Calculated properties

Formula, Space group, Case, Functional, Result
O9 Sr3 Ti2 Zr1, "P4/mmm, no. 123", "+2% (110) biaxial strain, out-of-plane dimension fixed", rigid-ion Morse (force field), E(ε) − E(0) 12.55 meV/atom; mean in-plane stress σ∥ (positive = tensile) 7.394 GPa
C3 Ge5 Si8, "Cm, no. 8", (001) in-plane biaxial strain of +2.4%, PET-OMat-S (machine-learned potential), E(ε) − E(0) 12.26 meV/atom; mean in-plane stress σ∥ (positive = tensile) 4.591 GPa
Ga1 Se1, "I4/mcm, no. 140", "under uniaxial strain of +2.4% in the [110] direction, other dimensions fixed", MACE-MPA-0 (machine-learned potential), E(ε) − E(0) 2.240 meV/atom; tension-positive uniaxial stress 1.207 GPa
Hf1 S3 Se3 Zr2, "P3m1, no. 156", -4.5% axial strain in the [11-20] direction, PET-MAD-S 1.6+D3(BJ) (machine-learned potential), E(ε) − E(0) 19.45 meV/atom; tension-positive uniaxial stress -5.863 GPa
HfWO5, Pmn21, -2% biaxial strain in the (010) plane, PET-OMat-S (machine-learned potential), E(ε) − E(0) 14.70 meV/atom; mean in-plane stress σ∥ (positive = tensile) -8.296 GPa
Cd1 S1 Se1 Zn1, "Pm, no. 6", -2% axial strain in the [010] direction, Stillinger-Weber (force field), E(ε) − E(0) 2.751 meV/atom; tension-positive uniaxial stress -1.818 GPa
ordered Ge0.625Si0.375, "P3m1, no. 156", "under uniaxial strain of -2.4% in the [11-20] direction, other dimensions fixed", DFT (PBEsol), E(ε) − E(0) 6.429 meV/atom; tension-positive uniaxial stress -3.852 GPa
O6 Si2 Sn1, "C222, no. 21", +1% axial strain in the [010] direction, DFT-LDA, E(ε) − E(0) 0.181 meV/atom; tension-positive uniaxial stress 0.466 GPa
Ag4ClI3, P3m1, +4.5% shear strain between [1-100] and [0001], PET-MAD-S 1.6+D3(BJ) (machine-learned potential), E(ε) − E(0) -0.160 meV/atom; shearing stress (τ) 0.057 GPa
pyrochlore La2Zr2O7, -, -3% axial strain in the [110] direction, PET-MAD-S 1.6 (machine-learned potential), E(ε) − E(0) 9.575 meV/atom; tension-positive uniaxial stress -7.185 GPa
ordered Si0.5Sn0.5, "R3m, no. 160", "-1.5% (0001) biaxial strain, out-of-plane dimension fixed", PET-OMat-S (machine-learned potential), E(ε) − E(0) 4.810 meV/atom; mean in-plane stress σ∥ (positive = tensile) -1.913 GPa
Ge, P43212, -0.75% uniaxial strain along [110], MACE-MPA-0 (machine-learned potential), E(ε) − E(0) 0.339 meV/atom; tension-positive uniaxial stress -0.653 GPa